First-principles data

Formula, Space group, Method, Remark, Result
KO10Sn2Ta3, #123, DFT-r2SCAN, -, minimum CB to CB+1 separation ΔE_min around the CBM 0.00 eV; smallest separation ΔE_min to the next band for near-edge hole states 0.36 eV; energy separation between the CBM and the opposite-spin conduction band edge 0.00 eV; splitting between the spin-up and spin-down valence band maxima 0.00 eV
F6Pb2Sn, #39, r2SCAN+rVV10, without LO-TO splitting, highest-frequency Γ mode without LO–TO splitting 418 cm^-1
Li2ZnGa, F-43m, "r2SCAN, from the optical spectrum", -, plasma frequency of the conduction electrons 7.39 eV
CS2Sc4, #65, linear response in r2SCAN, -, r2SCAN electron-phonon coupling strength 0.26
In4Lu2O9, #165, DD-r2SCANH with spin-orbit coupling, -, difference between the lowest direct and fundamental band gaps (E_dir − E_g) in DD-r2SCANH 0.00 eV
Ba2SrI6, Immm, DFT-HSE06, -, computed band gap E_g 4.27 eV
HgO6SrTi2, #137, DFT-r2SCAN, -, enthalpy of formation -2.77 eV per atom
NaInS2, R-3m, a symmetry test for piezoelectricity, -, "abs(d_33) 0.0 pC/N; maximum thickness-mode coupling k_t² for longitudinal bulk acoustic waves 0.0 %; highest longitudinal piezoelectric charge constant 0.0 pC/N; maximum longitudinal piezoelectric constant e_33 0.00 C/m2; largest thin-film transverse piezoelectric coefficient e31,f 0.00 C/m2; g_33,max 0 mV m/N"